HSE06 hybrid DFT run on L10 AuCu finished: density of electronic states g(E) within roughly 0.2 eV on either side of the Fermi level = 0.188 states/eV per atom, average vF = 13.34 10⁵ m/s
vdW-DF-C09 run on Cd2Al (Cmmm), on the lattice of Zn2Al finished: density of electronic states g(E) within roughly 0.2 eV on either side of the Fermi level = 0.276 states/eV per atom
optB86b-vdW run on β-TiBr3 (P63/mcm) (remark: doubtful: the average over energy may be far from the value at the Fermi level itself, and can even change the other way) finished: density of electronic states g(E) within roughly 0.2 eV on either side of the Fermi level = 1.049 states/eV per atom
DFT-LDA run on orthorhombic SrCuO2, biaxial ε∥ = -2%, (010) plane (remark: doubtful: a missing or small moment may come from starting with too little spin, or none) finished: density of electronic states g(E) within roughly 0.2 eV on either side of the Fermi level = 0.175 states/eV per atom